DFT results

1. diamond cubic Si (Fd-3m), S on Si's site next to Se on Si's site, charge +1, C3v symmetry: r2SCAN average S–Si bond length (3 bonds of the defect S, 64-site supercell, single k-point) 2.287 Å, total spin magnetic moment 1 μ_B
2. 4H-SiC, sulfur-sulfur pair (S_C–S_C), 4H polytype, charge +1, Cs symmetry: PBEsol at r2SCAN's lattice ⟨d(S–Si)⟩ over 3 Si neighbors of the defect S 2.169 Å